Ga1 In1 Na2 Se4 [Amm2] by MACE-MPA-0 (machine-learned potential) → V/N 29.5 Å³ per atom
Al1 Os8 [I4/mmm] by optB88-vdW → DOS within ~0.2 eV of EF 1.142 states/eV per atom
SrTl2MoWO8 [R3m] by mBJ → calculated minimum vertical band gap 4.295 eV
AgC4As3 [Ima2] by r2SCAN+D3(BJ) → 589 nm reflectivity 40.85 %, refractive index n (λ = 589 nm) 3.035, imaginary part of the refractive index at 589 nm 2.060, refractive index n (λ = 193 nm) 1.610, imaginary part of the refractive index at 193 nm 1.554